Computed values

Y2PtAg in P21/m; r²SCAN; lightness (L*): 75; a*: 1; b* value: 6; C* (CIELAB color): 6
Cs2Np2ZrSe6 in C2/m; r2SCAN+rVV10; saturation magnetic polarisation Js: 0.25 T
HoNi2Ge2 in #139; r²SCAN; average volume of holmium atoms by Bader partitioning: 15.9 Å3; average volume of nickel atoms by Bader partitioning: 13.7 Å3; average volume of germanium atoms by Bader partitioning: 17.7 Å3
Co2Ni4Cu in #166; r²SCAN; magnetization M: 0.93 μ_B/atom
C2H6NI2 in #2; HSE06; theoretical minimum direct band gap: 2.61 eV; theoretical fundamental gap including spin–orbit effects: 2.37 eV; theoretical minimum vertical band gap in the presence of SOC: 2.46 eV
Ni9Ga2Sb in #123; r²SCAN; density of states at the Fermi level with spin-orbit coupling: 0.46 per eV per atom
HfFeCo2B in #123; r²SCAN; average Hf Bader charge: 1.68 e; average Fe Bader charge: -0.20 e; average Co Bader charge: -0.44 e; average B Bader charge: -0.61 e
Cs4Y2O4(O2) in C2/m; r2SCAN shifted to the HSE06 gap; refractive index at 589 nm for light polarized at 27° to a: 1.84; refractive index n along [010] at λ = 589 nm: 1.85; refractive index at 589 nm at 42° to the c axis: 1.92
K4YNp3O12 in #12; r2SCAN+U; width of the fully spin-polarized energy window below the VBM: 1.07 eV; opposite-spin conduction band edge above the CBM: 0.05 eV
TbZn2PN4 in I-42m; r²SCAN; me*: 0.33 m0
Hf3Ti4TaN8 in #166; r²SCAN; 400–700 nm absorption cross section per volume of a sphere in water in the small-particle limit: 52 μm²/μm³; 700–1350 nm absorption cross section per volume of a sphere in water in the small-particle limit: 1.4 μm²/μm³
Sr8RhAgAu2 in #10; r²SCAN; elastic modulus c11: 34.9 GPa; elastic modulus c12: 14.5 GPa; elastic modulus c13: 16.6 GPa; elastic modulus c22: 30.0 GPa; elastic modulus c23: 18.4 GPa; elastic modulus c33: 33.1 GPa